Calculated properties

Ag1 Co1 V1 (space group Imm2, orthorhombic), +3% biaxial strain in the (001) plane, other dimensions held by PBEsol (remark: doubtful) => near-Fermi-level density of states (DOS, window half-width ≈ 0.2 eV) 0.965 states/eV per atom, average Fermi velocity 1.841 10⁵ m/s
HfZrWMo3 (space group R3m), +3% biaxial strain in the (0001) plane, other dimensions held by PBE => near-Fermi-level density of states (DOS, window half-width ≈ 0.2 eV) 0.526 states/eV per atom
Al3 Hg1 La1 (space group I4mm, tetragonal) by rev-vdW-DF2 (remark: doubtful) => near-Fermi-level density of states (DOS, window half-width ≈ 0.2 eV) 0.383 states/eV per atom
Co3 Pt1 Si4 (space group R3, rhombohedral) by r2SCAN+rVV10 => near-Fermi-level density of states (DOS, window half-width ≈ 0.2 eV) 0.410 states/eV per atom
V2HfSi (space group Fm-3m) by LDA (VWN) (remark: doubtful) => near-Fermi-level density of states (DOS, window half-width ≈ 0.2 eV) 0.967 states/eV per atom, average Fermi velocity 1.888 10⁵ m/s
C2 Mo1 Zr1 (space group R-3m, rhombohedral), -3.6% uniaxial strain along [0001] by LDA => near-Fermi-level density of states (DOS, window half-width ≈ 0.2 eV) 0.350 states/eV per atom, average Fermi velocity 4.892 10⁵ m/s, strain energy per atom 21.14 meV per atom, uniaxial tensile stress (negative in compression) -16.74 GPa
IrAg2Ni (space group Pmm2), at 12 GPa by SCAN => near-Fermi-level density of states (DOS, window half-width ≈ 0.2 eV) 0.815 states/eV per atom
Cu1 Ga1 Ni1 Pd1 (space group F-43m, cubic) by PBEsol => near-Fermi-level density of states (DOS, window half-width ≈ 0.2 eV) 0.549 states/eV per atom, average Fermi velocity 5.472 10⁵ m/s